First-principles data

According to PBEsol ΔSCF on r2SCAN+rVV10 geometries, an O atom (in C5H8InO3; bonded to C and In; one of 2 alike) of the adsorbed product of the step O-In(acac)2* + H2O → O-In(OH)(acac)* + Hacac (earlier: In(acac)3 binds at O-H and loses acac as Hacac) on amorphous InGaZnO4 with 6.9 OH per nm² (coverage 0.86 per nm²) (remark: its lab check passed, but had no case like this; one small patch, and a learned potential made the glass; the surface is metastable, as it has a lower form; the product may have lower forms) has an O 1s BE shift from the substrate signal of 1.61 eV. At the DFT-HSE06 level, a germanium vacancy close to the Ge(001)/SiO<sub>2</sub> interface (4.9 Å into Ge from interface 1, 4-fold Ge-coordinated site) (remark: one site in one model) shows a total spin magnetisation in charge state -1 of 1 Bohr magnetons, a shortest distance between Ge atoms on opposite sides of the vacancy, charge state -1 of 3.05 Å and a largest Hirshfeld atomic magnetic moment, on Ge, in charge state -1 of 0.34 Bohr magnetons. At the r2SCAN with half a core hole level, an O atom (neighbours Ga at 1.83 Å (which has 4 O), Zn at 1.87 Å (4 O), Zn at 1.91 Å (4 O)) in a-GaZnO (Ga:Zn = 1:1) (defect-free quenched configuration #3, spectral broadening 1 eV, measured ZnO peak used as the energy calibration standard) (remark: such values missed their lab check; a learned potential made the glass) shows an oxygen K-edge XAS onset (0.25 Mb cross-section threshold) of 532.47 eV, an E<sub>centroid</sub> (O K-edge XAS, 528–548 eV) of 539.13 eV, an O K-edge XAS peak position (1st of 3 peaks) of 535.1 eV, an energy of the 2nd of 3 maxima in the oxygen K-edge X-ray absorption spectrum of 541.1 eV and an O K-edge absorption peak energy (3rd of 3 peaks) of 545.3 eV. According to HISS, a regular Si-Si bond with 2 added Cl atoms near the SiO<sub>2</sub>/Si(001) interface, model 2 (Si side of interface 1, d = 1.9 Å) (remark: one site in one model; its depth differs with its charge; not checked against measurements) has an energy of the passivation reaction with respect to free Cl<sub>2</sub> molecules, for a Fermi level at the center of the Si bandgap (negative values exothermic) of -1.64 eV and a passivation reaction energy (negative if exothermic) from 2 HCl, releasing H2 (Fermi level at mid-gap of Si) of 0.40 eV. At the ωB97X-D3(BJ) level, the gas-phase ligand exchange ZrCl4 + GeH4 → ZrHCl3 + GeH3Cl shows a molar activation entropy from infinitely separated reactants along the singlet reaction path at 1 bar and 298 K of -138.2 J/(mol K) and a ZPE contribution to ΔH‡ relative to the separated reactants on the singlet surface of 6.1 kJ/mol. At the r2SCAN+rVV10 level, sphalerite-type ZnO with Mn occupying 33.3% of the cation sublattice (zero pressure, one Zn<sub>32</sub>Mn<sub>16</sub>O<sub>48</sub> SQS) (remark: an electronic state is unsure) shows a mean q<sub>B</sub>(Zn) of 1.27 e, a mean q<sub>B</sub>(Mn) of 1.42 e and a mean q<sub>B</sub>(O) of -1.32 e. At the r2SCAN + Landauer transport level, Co solute at the Σ9 (114)[1-10] STGB in fcc Ir (substituted for Ir, areal solute concentration 0.8 atoms/nm²) (remark: this method missed its lab check on pure metals' clean boundaries; a lower structure may exist; what a magnetic solute adds depends strongly on the functional; the functionals differ on the solute's moment; may not be converged) shows an increase in resistance-area product over the clean boundary of 0.013 fΩ m², an AR of 0.563 fΩ m², an electron reflection coefficient R (mean) of 53.5 % and a Landauer conductance divided by cross-sectional area of 0.9503 ×10¹⁵ S/m². At the rev-vdW-DF2 level, the band of the O-H stretch of weakly hydrogen-bonded OH bonded to Si (one mode per cell) at the reacting site before the step O-Ru(C5H5)(CO)2* + H2O → O-Ru(OH)(CO)2* + CpH (earlier: RuCpEt(CO)2 binds at O-H and loses Et as C2H6) on α-cristobalite SiO<sub>2</sub>(101) surface with 4.9 single silanol groups per nm² (simulation cell of 1.6 nm²) (remark: such values missed their lab check in r2SCAN+rVV10) shows a harmonic wavenumber of 3693 cm^-1. According to DFT-r2SCAN, Rh interstitial in amorphous SiBCN with an H content of 8% (cell average, taking the minimum-energy configuration from each cell) (remark: not checked against measurements; the glass is a bond-switching model; the guest binds to a flaw of the glass in some cells; charge or spin leaves the guest in some cells; an electronic state is unsure) has an ε(+/-) − E<sub>v</sub> of 1.31 eV. At the optB88-vdW on rev-vdW-DF2 geometries level, an ordered monolayer of the phosphonic acid C11H25O3P (R-PO(OH)2 → RPO3H* + H*, R = undecyl, H* on a surface anion) on bare TiO<sub>2</sub>(110) in the rutile structure (5.23 molecules/nm², 2 per cell) (remark: not checked against measurements; sensitive to the slab's thickness; not every molecule is bonded to the surface; protons moved, so the layer isn't quite the equation's product) shows a per-molecule reaction energy ΔE<sub>r</sub> (from the uncoated surface and gaseous reactant, ΔE<sub>r</sub> < 0 favorable) of -3.23 eV. At the r2SCAN+rVV10 level, a shorted capacitor of wurtzite Al0.67Sc0.33N (0001) on Pt(111) and under Ti(0001) (8 cation planes thick, ordered alloy with zigzag chains of the rarer cation, fcc Pt and hcp Ti strained to fit the film, single domain, polarized toward the top interface, at the interface that the polarization points away from) (remark: not checked against measurements; an electrode reconstructed; an interface reacted) shows a film–electrode spacing, measured from the outermost cations to the first electrode plane of 2.56 Å, an intralayer buckling of the electrode's 1st layer of 0.41 Å, a net Bader charge on the half of the electrode adjacent to the interface of 0.47 e/nm², an average Bader charge of the film's outermost N atoms of -1.84 e and a furthest extent of the film's nitrogen beyond its last cation layer towards the electrode of 0.48 Å. According to r2SCAN+rVV10//rev-vdW-DF2, SiH<sub>3</sub>CH<sub>3</sub>* → SiH<sub>2</sub>CH<sub>3</sub>* + H* on Co/Si-terminated CoSi(100) with 1.9 Cp/nm² preadsorbed (A = 1.56 nm²) (remark: not checked against measurements; it may split as it lands; the slab's lower magnetic state isn't used) has an energy of reaction with all species adsorbed separately of -0.43 eV. At the r2SCAN+rVV10 level, the etch step *TiF3 + HF(g) → *TiF3-F + H (on 1 O), where F is shared with Ti, Sr and Sr (HF splitting its H-F bond; once the site has reacted with 3 HF) on clean TiO<sub>2</sub>-terminated (001) surface of tetragonal SrTiO<sub>3</sub> (cell area 1.21 nm²) shows a zero-point correction to the activation barrier (from an intermediate) of -0.02 eV, a ZPE correction to the transition-state energy (vs. separated reactants) of 0.09 eV and a ZPE correction to the adsorption energy before reaction of 0.07 eV. At the HSE06 on r2SCAN geometries level, an O atom (of a hydroxyl; neighbours Ga at 1.96 Å (which has 5 O), Ga at 2.20 Å (6 O), In at 2.34 Å (4 O); H at 0.970 Å; 0.97 Å from the defect) at interstitial H (charge -1; as a hydroxyl; nearest metals Ga at 2.3 Å, Ga at 2.7 Å, Ga at 2.7 Å, Ga at 2.7 Å and In at 2.8 Å) in a-InGaO (In:Ga = 1:5) (remark: such values missed their lab check; a learned potential made the glass; metals trap two of the electrons, and in HSE06 such forms are almost never as stable as charge +1; includes a lasting rearrangement of the glass; the sign means little, as η is near 1) shows an oxygen-17 quadrupolar coupling C_Q of -5.87 MHz and an asymmetry parameter of the nuclear quadrupole interaction of 0.93. At the RPBE//r2SCAN+rVV10 level, a neutral Te atom on As's site in unpassivated clean GaAs(110) surface (surface supercell of 1.35 nm²) (remark: r2SCAN+rVV10 missed its lab check; may include the trapping of the dopant's carrier) shows a total-energy difference E<sub>surface</sub> layer − E<sub>6th</sub> layer of -1.02 eV, a ΔE<sub>seg</sub> from layer 6 to layer 2, negative when the atom prefers layer 2 of -0.45 eV, a segregation energy, 6th atomic layer → 3rd atomic layer (negative = favourable) of -0.36 eV and a ΔE<sub>seg</sub> (L6 → L4), <0 favourable of -0.19 eV. According to LAK on r2SCAN geometries, zinc-doped InAlP<sub>2</sub> (P-4m2) containing 3.4×10²⁰ cm⁻³ of substitutional Zn_In (3.12% of that sublattice) (ordered alloy, periodic dopants in charge state q = 0, undoped lattice parameters from r2SCAN, w/o SOC) (remark: not checked against measurements) has a hole–dopant coupling strength (RMS matrix element × cell volume, Δk = 0.48 Å⁻¹, 0.17 eV from the VBM) of 130 eV Å³. According to optB88-vdW//rev-vdW-DF2, CO<sub>2</sub>* → CO* + O* on Rh(211) with 7.5 × 10¹⁴ O atoms/cm² present beforehand (A = 1.07 nm²) (remark: not checked against measurements) has an energy of reaction with all species adsorbed separately of 0.55 eV. According to LAK on r2SCAN geometries, an In atom (bonded to 6 O; 2.95 Å from the defect) at interstitial H (charge +1; as a hydroxyl; nearest metals Ga at 2.4 Å, In at 2.6 Å, In at 2.7 Å, In at 2.9 Å and Ga at 3.1 Å) in a-InGaO (In:Ga = 1:2) (remark: such values missed their lab check, which had only other elements; a learned potential made the glass; the sign means little, as η is near 1) has a QCC C_Q for In-115 of -146 MHz. At the HISS level, a V_O–N complex near the o-Hf<sub>0.5</sub>Zr<sub>0.5</sub>O<sub>2</sub>(100)/a-Al<sub>2</sub>O<sub>3</sub> interface (0.7 Å into the a-Al<sub>2</sub>O<sub>3</sub> from interface 1) (remark: one site in one model; a lower structure may be missing; the passivant doesn't stay bonded at the defect; not checked against measurements) shows a binding energy (positive if bound) relative to a free N atom (Fermi level at the VBM of orthorhombic Hf0.5Zr0.5O2) of 7.23 eV. At the ωB97X-D3(BJ) level, the transition state of the gas-phase ligand exchange Cu(dmap)2 + SiH(CH3)3 → CuH(dmap) + Si(CH3)3(OCH(CH2N(CH3)2)(CH3)) (doublet path; dmap: 1-dimethylamino-2-propoxide) shows a breaking copper–oxygen bond distance of 1.96 Å, a Mayer bond index of the breaking Cu···O bond of 0.72, a breaking silicon–hydrogen bond distance of 1.67 Å, a Mayer bond index of the breaking Si···H bond of 0.52, a r(Cu–H) for the bond being formed of 1.67 Å and a BO_Mayer(Cu–H) of the forming bond of 0.42. At the HSE06 on r2SCAN+rVV10 geometries level, layered hexagonal phase of GaN containing magnesium at 4.17% and germanium at 4.17% of the cation sites, constrained to stay flat (zero pressure, one Ga<sub>44</sub>Mg<sub>2</sub>Ge<sub>2</sub>N<sub>48</sub> SQS) (remark: not checked against measurements) shows a valence-band-edge shift from the wurtzite phase, referenced to the anions of 0.49 eV and a conduction band minimum relative to that of the wurtzite phase, anion-aligned of -0.04 eV. According to DD-PBE0 on HSE06 geometries, Ca<sub>Y</sub>–Si<sub>Y</sub> in cubic yttrium oxide (charge -1, spin 1/2, on the Y site with 6 O at a mean 2.28 Å and the Y site with 6 O at a mean 2.28 Å, about C1 symmetry, nucleus: O with 4 Y at 2.23 to 2.30 Å, 4.25 Å from the atom with the most spin) (remark: this charge is never the stable one) has an isotropic part of the ¹⁷O hyperfine tensor of -18.2 MHz, a ¹⁷O dipolar hyperfine coupling T (A∥ = a<sub>iso</sub> + 2T) of -3.75 MHz, a nuclear quadrupole coupling constant of ¹⁷O of -1.03 MHz and a net spin within the atom's Voronoi cell of 0.069 electrons. At the r2SCAN+rVV10 level, a substrate-free ultrathin film of anatase-type TiO<sub>2</sub> (parent space group I41/amd, (101) orientation, 6 cation layers) (2x1 cell, bare film, Nd-doped at 2 Ti sites with 1 O vacancy, cell area 39 Å², dopants in the 2nd cation layer) (remark: not checked against measurements; includes a move of the O vacancy to the surface; the k-mesh can miss a band edge; 4f levels left out) shows an ionisation potential of the dopant-side surface of 7.46 eV, an E<sub>vac</sub> − E<sub>VBM</sub> at the far surface of 7.71 eV, a surface electron affinity on the side of the slab closer to the dopants of 4.68 eV, a depth of the conduction band minimum below the vacuum level of the far face of 4.93 eV and a calculated band gap (counting any surface states) of 2.78 eV. At the DFT-r2SCAN level, beryllium diffusing by the vacancy mechanism in hexagonal niobium disilicide (P6<sub>2</sub>22, #180) (substitutional on the Si site, paired with V_Si) (remark: this method missed its lab check) shows an E<sub>a</sub> for diffusion at constant c<sub>v</sub> of 0.95 eV. At the LAK on r2SCAN geometries level, an In atom (bonded to 6 O at 2.14 to 2.30 Å) in a-InZnO (In:Zn = 1:5) (defect-free, melt-quenched sample 4) (remark: such values missed their lab check, which had only other elements; a learned potential made the glass) shows a QCC C_Q for In-115 of -87 MHz. At the r2SCAN+rVV10//rev-vdW-DF2 level, SiHCl<sub>3</sub>* on PF<sub>3</sub>-precovered Si-terminated t-MoSi<sub>2</sub>(112) (4.0 PF<sub>3</sub> per nm²) (A = 1.24 nm²) (remark: the same calculation in rev-vdW-DF2 missed its lab check on clean surfaces; an adsorbed state may be short-lived; the layer has a lower arrangement that the search missed; the search may have missed a lower arrangement of the layer) shows an adsorption energy E<sub>ads</sub> (negative = bound) of -0.53 eV and a weakening of adsorption relative to the clean surface (positive if weaker) of -0.12 eV. At the r2SCAN with half a core hole level, an O atom (neighbours Ga at 1.82 Å (which has 4 O), Zn at 1.96 Å (4 O), In at 2.12 Å (6 O)) in amorphous In-Ga-Zn oxide (In:Ga:Zn = 2:1:3) (defect-free, quenched sample 7, 1 eV broadening, energy scale calibrated to ZnO's measured peak) (remark: not checked against measurements; a learned potential made the glass) shows a maximum cross-section σ<sub>max</sub> of the 1st of 4 O K-edge absorption peaks of 0.95 Mb, a cross section at the 2nd of 4 maxima in the O K-edge NEXAFS of 1.20 Mb, an O K-edge NEXAFS cross section at the 3rd of 4 maxima of 0.70 Mb and an O K-edge XAS intensity at the top of peak 4 of 4 (as a cross section) of 0.49 Mb. According to HSE06 on r2SCAN geometries, Si replacing Ge at the 90° Lomer dislocation in cubic germanium (Fd-3m, #227) (Burgers vector 1/2⟨110⟩, line along ⟨110⟩, glide plane (001), core structure: 5/7 ring, one defect per 16.1 Å of line) (remark: the same calculation in r2SCAN missed its lab check in Si; an electronic state is unsure; the crystal between the cell's cores is strongly sheared) has a segregation energy to the dislocation with E<sub>F</sub> at VBM + 0.05 eV, sign chosen so that positive means attraction of 0.17 eV and a segregation energy to the dislocation with E<sub>F</sub> at VBM + 0.14 eV, sign chosen so that positive means attraction of 0.17 eV. According to ωB97M-V with measured sublimation enthalpies, the reaction WH2Cp2(g) + 10 HCOOH(g) → W(s) + 20 CO(g) + 16 H2(g) (remark: this method missed its lab check) has a ΔH<sub>rxn</sub>(298 K) of 14.26 eV. At the DFT-r2SCAN level, wz-GaN with a cation-site In concentration of 8.33% ((0001)-oriented film at -1% epitaxial strain, biaxial, one Ga<sub>44</sub>In<sub>4</sub>N<sub>48</sub> special quasirandom structure, uniform switching through the hexagonal layered (h-BN-type) phase) (remark: the same calculation in r2SCAN+rVV10 missed its lab check; real films switch at far lower fields) shows an intrinsic E<sub>c</sub> from the steepest slope of the path (forward) of 47.2 MV/cm and an intrinsic coercive field from the maximum slope of the switching path, backward of 47.2 MV/cm. At the DFT-r2SCAN level, Cl on O's site in amorphous In-Ga oxide (In:Ga = 1:1) (remark: a learned potential made the glass; not checked against measurements; some of its traps are shallow in r2SCAN, and may ionise in a larger cell) shows a standard deviation of the ε(+1/-1) transition level across defect sites of 0.30 eV. According to LAK on r2SCAN geometries, a Ga atom (bonded to 4 O; 3.90 Å from the defect) at an O vacancy (charge 0; the missing O was bonded to 3 Ga; nearest metals Ga at 1.6 Å, Ga at 1.7 Å, Ga at 1.8 Å, Ga at 3.2 Å and Ga at 3.4 Å) in amorphous Ga<sub>2</sub>O<sub>3</sub> (remark: such values missed their lab check; a learned potential made the glass) has a ⁷¹Ga quadrupolar coupling constant C_Q of -19.4 MHz.